{"compound": "bare Mo(110)", "system": "one impact of a neutral 5 eV H atom, incident along the normal, aimed at a point 0.1 Å from the highest Mo atom, on a line that passes 0.10 Å from Mo at the top and 1.47 Å from Mo 2.1 Å below the top, slab at 0 K, depths below the host's highest atom, negative above it", "method": "r2SCAN molecular dynamics", "remark": "one trajectory, not a mean; leaves out the loss to the electrons, which may be larger", "distance from the projectile to its nearest atom (at 10.5 fs) [Å]": 2.53}
{"compound": "clean (111) surface of platinum", "system": "one impact of a neutral 14.3 eV Xe atom, incident at 45° from the normal, on a line that passes 1.84 Å from Pt at the top and 1.91 Å from Pt at the top, slab at 0 K, depths below the host's highest atom, negative above it", "method": "r2SCAN molecular dynamics", "remark": "one trajectory, not a mean", "distance from the projectile to its nearest atom (at 251.2 fs) [Å]": 4.56}
{"compound": "pristine Si(100) in the p(2×2) asymmetric-dimer structure", "system": "one impact of a neutral 5 eV H atom, incident along the normal, aimed at a point 0.1 Å from the highest Si atom, on a line that passes 0.10 Å from Si at the top and 1.82 Å from Si 1.4 Å below the top, slab at 0 K, depths below the host's highest atom, negative above it", "method": "r2SCAN molecular dynamics", "remark": "one trajectory, not a mean", "distance from the projectile to its nearest atom (at 0.3 fs) [Å]": 3.07, "distance from the projectile to its nearest atom (at 2.3 fs) [Å]": 2.44, "distance from the projectile to its nearest atom (at 4.1 fs) [Å]": 1.80, "distance from the projectile to its nearest atom (at 5.8 fs) [Å]": 1.17, "distance from the projectile to its nearest atom (at 6.9 fs) [Å]": 0.91, "distance from the projectile to its nearest atom (at 8.7 fs) [Å]": 1.35}
{"compound": "HfO2(-111) (monoclinic, clean surface)", "system": "one impact of a neutral 5 eV H atom, incident along the normal, aimed at a point 0.1 Å from the highest Hf atom, on a line that passes 1.69 Å from O at the top and 0.10 Å from Hf 0.9 Å below the top, slab at 0 K, depths below the host's highest atom, negative above it", "method": "r2SCAN molecular dynamics", "remark": "one trajectory, not a mean", "distance from the projectile to its nearest atom (at 12.5 fs) [Å]": 1.79, "distance from the projectile to its nearest atom (at 14.5 fs) [Å]": 2.10, "distance from the projectile to its nearest atom (at 16.5 fs) [Å]": 2.53, "distance from the projectile to its nearest atom (at 18.6 fs) [Å]": 3.03}
{"compound": "free sheet of graphene", "system": "one impact of a neutral 35 eV Ar atom, incident along the normal, aimed at a point 0.1 Å from the middle of the widest gap between the top atoms, on a line that passes 1.32 Å from C at the top and 1.36 Å from C at the top, slab at 0 K, depths below the host's highest atom, negative above it", "method": "r2SCAN molecular dynamics", "remark": "one trajectory, not a mean", "distance from the projectile to its nearest atom (at 1 fs) [Å]": 3.43, "distance from the projectile to its nearest atom (at 6 fs) [Å]": 2.85, "distance from the projectile to its nearest atom (at 11.1 fs) [Å]": 2.30, "distance from the projectile to its nearest atom (at 16.8 fs) [Å]": 1.90, "distance from the projectile to its nearest atom (at 19.7 fs) [Å]": 1.82, "distance from the projectile to its nearest atom (at 31.8 fs) [Å]": 2.12}
{"compound": "clean (100) surface of tungsten", "system": "one impact of a neutral 15 eV He atom, incident along the normal, on a line that passes 1.86 Å from W at the top and 1.99 Å from W at the top, slab at 0 K, depths below the host's highest atom, negative above it", "method": "r2SCAN molecular dynamics", "remark": "one trajectory, not a mean", "distance from the projectile to its nearest atom (at 0.5 fs) [Å]": 3.50, "distance from the projectile to its nearest atom (at 2.9 fs) [Å]": 2.97, "distance from the projectile to its nearest atom (at 5.4 fs) [Å]": 2.50, "distance from the projectile to its nearest atom (at 7.8 fs) [Å]": 2.12, "distance from the projectile to its nearest atom (at 10.4 fs) [Å]": 1.89, "distance from the projectile to its nearest atom (at 13.3 fs) [Å]": 1.53}
{"compound": "rearranged amorphous Si3N4 with NH2 and NH groups", "system": "one impact of a neutral 25 eV Ar atom, incident along the normal, aimed at a point 0.1 Å from the highest Si atom, on a line that passes 0.60 Å from H 0.7 Å above the top and 0.66 Å from N at the top, slab at 0 K, depths below the host's highest atom, negative above it", "method": "r2SCAN molecular dynamics", "remark": "one trajectory, not a mean; a learned potential made the glass", "distance from the projectile to its nearest atom (at 1.2 fs) [Å]": 2.98, "distance from the projectile to its nearest atom (at 7.1 fs) [Å]": 2.35, "distance from the projectile to its nearest atom (at 13 fs) [Å]": 1.79, "distance from the projectile to its nearest atom (at 19 fs) [Å]": 1.67, "distance from the projectile to its nearest atom (at 24.1 fs) [Å]": 1.78, "distance from the projectile to its nearest atom (at 26.5 fs) [Å]": 1.81}